r2SCAN+U gives CoO₄SrY (space group I4mm) a maximum e33 over all directions of 0.61 C/m², a maximum longitudinal piezoelectric coefficient d33* of 2.5 pC/N, a max. piezo charge constant d (shear mode) of 6.2 pC/N, a hydrostatic piezoelectric strain coefficient (magnitude) of 0.1 pC/N, a longitudinal piezoelectric g constant maximised over direction of 20.7 mV m/N and a highest electromechanical coupling constant K² (thickness mode) of 0.9 %.
r2SCAN and HSE06 predicts that Cs₄IrO₄ (space group C2/m) has a position of the strongest infrared absorption band of 558 cm^-1, a maximum IR mode intensity of 1581 km/mol, a total intensity of the IR-active modes of 4428 km/mol and a maximum polar-mode LO frequency ωLO of 644 cm^-1.
hybrid DFT (HSE06) gives mobile holes (h⁺) in rock-salt BiPr a highest power factor normalised by the relaxation time at 300 K of 0.51 ×10¹⁰ W/(m K² s), a highest power factor normalised by the relaxation time at 600 K of 2.1 ×10¹⁰ W/(m K² s) and a highest power factor normalised by the relaxation time at 900 K of 5.4 ×10¹⁰ W/(m K² s).
DFT (r2SCAN) gives rosiaite-type O₆Sb₂Sr a specific heat at constant volume at 298 K of 0.389 kJ/(kg K).
DFT (r2SCAN) gives Ca4Cu3Zn (space group Pmm2) a Tc (μ* = 0.10) of 0.00 K and a Tc (μ* = 0.16) of 0.00 K.
DFT (r2SCAN) gives κ-AlF₃ a hull distance of 15 meV/atom, a crystal binding energy relative to isolated atoms of 5.41 eV atom⁻¹ and a theoretical density of 2.94 g/cm^3. In experiments on AlF3 (R-3c), the cohesive energy is 510 kcal/mol (298 K) and the density is 3.2 g/cm³.
r2SCAN with spin–orbit coupling predicts that hexagonal antiperovskite Ba₃NSb (space group P6₃/mmc) (remark: The undoped crystal's own electrons and holes change the coefficient by 10 μV/K or more up to 10¹⁸ per cm³ at 900 K, and the second set's often at heavier doping and lower temperature too. Those values hang on the gap, and on giving electrons and holes the same relaxation time. r2SCAN usually makes a gap too narrow. HSE06 gives these bands a gap of 1.30 eV) has a σ/τ (undoped, 600 K) of 0.00023 ×10¹⁸ per Ω m s and a σ/τ (undoped, 900 K) of 0.011 ×10¹⁸ per Ω m s.
DFT (r2SCAN) predicts that GaO₆Sr₂Ta (space group C2/m) has a highest phonon frequency ω_max of 854 cm^-1, a phonon band centre of 320 cm^-1, a Debye temperature from the mean phonon frequency of 613 K, a widest phononic band gap of 90 cm^-1, a zero-point energy of 59.5 meV/atom and a specific heat at constant volume at 298 K of 0.382 kJ/(kg K).
r2SCAN+rVV10 gives GaInSe₂Te₂Zn (space group P1) a mean Zn on-site force constant of 89 N/m, a mean In on-site force constant of 130 N/m, a mean Ga on-site force constant of 138 N/m, a mean Te on-site force constant of 115 N/m and a mean Se on-site force constant of 119 N/m.
r2SCAN with spin–orbit coupling gives mobile holes (h⁺) in S₂Zr (space group R-3m) (remark: The undoped crystal's own electrons and holes change the coefficient by 10 μV/K or more up to 10¹⁸ per cm³ at 900 K, and the second set's often at heavier doping and lower temperature too. Those values hang on the gap, and on giving electrons and holes the same relaxation time. r2SCAN usually makes a gap too narrow. HSE06 gives these bands a gap of 1.62 eV) a thermoelectric power at 600 K and a carrier density of 1e+18 cm⁻³ of 660 uV/K, a thermoelectric power at 600 K and a carrier density of 1e+19 cm⁻³ of 462 uV/K, a thermoelectric power at 600 K and a carrier density of 1e+20 cm⁻³ of 265 uV/K and a thermoelectric power at 600 K and a carrier density of 1e+21 cm⁻³ of 97 uV/K.
DFT (r2SCAN) predicts that SrRhRuO6 (space group P312) (at 600 K) has an ω at 50% κph accumulation (100 nm grains) of 75 cm^-1 and an ω at 90% κph accumulation (100 nm grains) of 280 cm^-1.
DFT (r2SCAN) predicts that BaCa2Y6O12 (space group P-6) has a maximum polar-mode LO frequency ωLO of 633 cm^-1.
DFT (r2SCAN) predicts that MgO₆PdTe (space group P-31c) has an rms atomic displacement of magnesium per Cartesian direction at 298 K of 0.079 angstrom, an rms atomic displacement of palladium per Cartesian direction at 298 K of 0.054 angstrom, an rms atomic displacement of tellurium per Cartesian direction at 298 K of 0.055 angstrom and an rms atomic displacement of oxygen per Cartesian direction at 298 K of 0.073 angstrom.
HSE06 with spin–orbit coupling predicts that holes in MgWO4 (space group P2/c) has a thermoelectric power at 600 K and a carrier density of 1e+18 cm⁻³ of 739 uV/K, a thermoelectric power at 600 K and a carrier density of 1e+19 cm⁻³ of 541 uV/K, a thermoelectric power at 600 K and a carrier density of 1e+20 cm⁻³ of 347 uV/K and a thermoelectric power at 600 K and a carrier density of 1e+21 cm⁻³ of 180 uV/K.
r2SCAN+rVV10 predicts that Cd₄Se₃Te (space group R3m) (temperature: 300 K) has a median phonon mean free path for heat conduction of 72 nm, a median velocity of the phonons responsible for heat conduction of 1.6 km/s and a τ_median of heat-conducting phonons of 36 ps.
DFT (r2SCAN) predicts that Ge₂LaLi (space group Pnma) has a ħΩ_p of 2.0 eV, a ⟨v_F²⟩^(1/2) of 0.38 ×10⁶ m/s, an Allen–Dynes logarithmically averaged phonon energy of 15 meV, an α²F(ω)/ω-weighted RMS phonon energy of 19 meV, a product λ⟨ω²⟩ of electron-phonon coupling strength and mean-square phonon energy of 99 meV² and an energy below which phonons contribute 50% of the EPC constant λ of 15 meV.
DFT (r2SCAN) predicts that Ba₄F₁₄Zn₃ (space group P-62m) has a powder d_eff of 0.18 pm/V, a d_max for E(2ω) ∥ E(ω) of 0.26 pm/V and a Miller δ of 0.064 pm/V.
hybrid DFT (HSE06) predicts that Mg₂P₃Sr₂ (space group C2/m) has a high-frequency dielectric constant of 7.28, a refraction index of 2.70, an optical birefringence of 0.101, a below-gap reflectance of 0.211 and an electronic polarizability volume of 27.2 Å³ per formula unit.
DFT (r2SCAN) predicts that Ba8SrB6N12 (space group Pm-3m) (remark: has imaginary modes) has a maximum polar-mode LO frequency ωLO of 1726 cm^-1.
HSE06 with spin–orbit coupling gives La3Ta2N5Se2 (space group I4/mmm) an intrinsic Seebeck coefficient at 600 K of -292 uV/K and an intrinsic Seebeck coefficient at 900 K of -210 uV/K.
r2SCAN+rVV10 gives TlTbP2Se6 (space group P21) (at 300 K) a lattice thermal conductivity κL in the a direction of 0.78 W/mK, a κ_lat (b axis) of 0.83 W/mK and a lattice thermal conductivity along [001] of 0.48 W/mK.
PBEsol+U predicts that IrO₈S₂ (space group C2/m) (remark: has imaginary modes; without LO-TO splitting) has a highest-frequency Γ mode without LO–TO splitting of 1340 cm^-1.
r2SCAN+U and HSE06 predicts that PbCo₂(HPO₄)(PO₄)(OH)·H₂O (space group P2₁/m) (remark: has imaginary modes) has a high-frequency dielectric constant of 3.19, a refraction index of 1.78, an optical birefringence of 0.043, a below-gap reflectance of 0.079, an electronic polarizability volume of 19.3 Å³ per formula unit and a maximum polar-mode LO frequency ωLO of 3796 cm^-1.
r2SCAN with spin–orbit coupling predicts that CsGa₇ (space group R-3m) (remark: The undoped crystal's own electrons and holes change the coefficient by 10 μV/K or more up to 10²⁰ per cm³ at 300 K, up to 10²⁰ at 600 K and up to 10²⁰ at 900 K, and the second set's often at heavier doping and lower temperature too. Those values, of which some even have their sign reversed, hang on the overlap, and on giving electrons and holes the same relaxation time. r2SCAN can close a real gap. HSE06 gives these bands no gap) has an intrinsic a-axis thermopower at 300 K of -26 uV/K, an intrinsic a-axis thermopower at 600 K of -40 uV/K, an intrinsic a-axis thermopower at 900 K of -46 uV/K, an undoped c-axis Seebeck coefficient at 300 K of -57 uV/K, an undoped c-axis Seebeck coefficient at 600 K of -101 uV/K and an undoped c-axis Seebeck coefficient at 900 K of -130 uV/K.
HSE06 with spin–orbit coupling gives mobile holes (h⁺) in HgMgS₂ (space group P-4m2) a maximum power factor per unit relaxation time (PF/τ) for Seebeck magnitudes ≥ 100 μV/K at 300 K of 12 ×10¹⁰ W/(m K² s).
DFT (r2SCAN) predicts that BiKP₂S₆ (space group P2₁) (temperature: 300 K) has a lattice contribution to the thermal conductivity along a within one grain of size 100 nm of 0.50 W/mK, a phonon thermal conductivity in the b direction inside one 100 nm grain of 0.46 W/mK and a κL along c in a single 100 nm grain of 0.34 W/mK.
HSE06 with spin–orbit coupling gives n-type carriers in As₂BiS₄ (space group P1) a highest power factor normalised by the relaxation time at 300 K of 6.6 ×10¹⁰ W/(m K² s), a highest power factor normalised by the relaxation time at 600 K of 14 ×10¹⁰ W/(m K² s) and a highest power factor normalised by the relaxation time at 900 K of 17 ×10¹⁰ W/(m K² s).
DFT (r2SCAN) predicts that cubic Laves phase LaAl2 (space group Fd-3m) has a phonon cutoff energy of 39 meV.
HSE06 with spin–orbit coupling gives n-type carriers in Bi₆O₁₂W (space group R-3) a thermoelectric power at 900 K and a carrier density of 1e+18 cm⁻³ of -678 uV/K, a thermoelectric power at 900 K and a carrier density of 1e+19 cm⁻³ of -480 uV/K, a thermoelectric power at 900 K and a carrier density of 1e+20 cm⁻³ of -289 uV/K and a thermoelectric power at 900 K and a carrier density of 1e+21 cm⁻³ of -128 uV/K.
r2SCAN with spin–orbit coupling predicts that mobile holes (h⁺) in AgGaSSe (space group Cc) has a thermoelectric power at 300 K and a carrier density of 1e+18 cm⁻³ of 479 uV/K, a thermoelectric power at 300 K and a carrier density of 1e+19 cm⁻³ of 290 uV/K, a thermoelectric power at 300 K and a carrier density of 1e+20 cm⁻³ of 147 uV/K and a thermoelectric power at 300 K and a carrier density of 1e+21 cm⁻³ of 78 uV/K.
DFT (r2SCAN) gives AlCr₄PdS₈ (space group I-4m2) a phonon contribution to the Helmholtz free energy (T = 50 K) of 47 meV/atom, a phonon contribution to the Helmholtz free energy (T = 100 K) of 45 meV/atom, a phonon contribution to the Helmholtz free energy (T = 200 K) of 34 meV/atom, a phonon contribution to the Helmholtz free energy (T = 298 K) of 13 meV/atom, a phonon contribution to the Helmholtz free energy (T = 600 K) of -90 meV/atom and a phonon contribution to the Helmholtz free energy (T = 1000 K) of -285 meV/atom.
DFT (r2SCAN) gives BiMg₂Na₃O₆ (space group C2/m) an rms displacement of Na along the a axis at 298 K of 0.098 angstrom, a Na rms displacement from equilibrium along b, ⟨u_b²⟩^(1/2), at 298 K of 0.097 angstrom, an rms displacement of Na along c at 298 K of 0.089 angstrom, an rms displacement of Bi along the a axis at 298 K of 0.054 angstrom, a Bi rms displacement from equilibrium along b, ⟨u_b²⟩^(1/2), at 298 K of 0.053 angstrom and an rms displacement of Bi along c at 298 K of 0.061 angstrom.